[GFN1-xTB (tight binding)] Nb2TiMoS8 [Pm] (remark: doubtful: the cell and its end members may not have kept one structure): energy of mixing from NbTiS4 and NbMoS4 in the Pmn21 structure = 17.14 meV/atom